Q: What does ωB97M-V/SMD//B3LYP-D4 give for In–As oxidation by Cl2(aq) in InAs modeled as the In(OH)2(H2O)-AsH2 cluster (3 extra explicit H2O, [etchant] = 1 M, multistep oxidation pathway) (remark: this method missed its lab check; no saddle was found, so a constrained structure stands in for it; includes the metal's uptake of water; the metal may hold too few waters)?
A: The electronic energy of the first transition state relative to the separated reactants (In-Cl forms, As-Cl forms and Cl-Cl breaks) is -63.6 kJ/mol, the electronic energy of the second transition state relative to the separated reactants (As-O forms) is -336.0 kJ/mol and the electronic energy of the third transition state relative to the separated reactants (In-As breaks) is -336.0 kJ/mol.

Q: What does ωB97M-V/SMD//B3LYP-D4 give for aqueous scission of the Ge-Ge bond in Ge(OH)-Ge by OH⁻ at the corner of a 10-atom germanium cage terminated with H, a cluster model of Ge (111) (direct mechanism with no adduct intermediate, 3 additional explicit waters, etchant concentration 1 mol/L) (remark: this method missed its lab check; the vibrations don't confirm a saddle)?
A: The electronic energy of the first transition state relative to the separated reactants (Ge-O forms and Ge-Ge breaks) is -5.0 kJ/mol.

Q: What does ωB97M-V/SMD//B3LYP-D4 give for F⁻ attack on SiH(SiH3)(OH)–H (molecular model of silicon) in water with rupture of the Si–H bond (3 added explicit waters, c(etchant) = 1 mol/L, along the associative path) (remark: this method missed its lab check; no saddle was found, so a constrained structure stands in for it)?
A: The electronic energy of the first transition state relative to the separated reactants (Si-F forms) is -16.4 kJ/mol.

Task: estimate the ωB97M-V/SMD//B3LYP-D4 result for the oxidation of the Si–Ge bond in the SiGe cluster model SiH2(GeH3)-GeH3 by HO2⁻ in water (oxidation via a stepwise pathway, no additional explicit solvent water, etchant at 1 M) (remark: this method missed its lab check; no saddle was found, so a constrained structure stands in for it; with so few waters the separated reactants lie too high, so the etchant seems too reactive).
Answer: electronic energy of the first transition state relative to the separated reactants (Si-O forms) -11.3 kJ/mol

Task: estimate the ωB97M-V/SMD//B3LYP-D4 result for the oxidation of the Si–Si bond in the silicon cluster model SiF3-SiH(SiH3)2 by HO2⁻ in aqueous solution (3 extra explicit H2O, [etchant] = 1 M, multistep oxidation pathway) (remark: this method missed its lab check; no saddle was found, so a constrained structure stands in for it).
Answer: electronic energy of the first transition state relative to the separated reactants (Si-O forms) -42.5 kJ/mol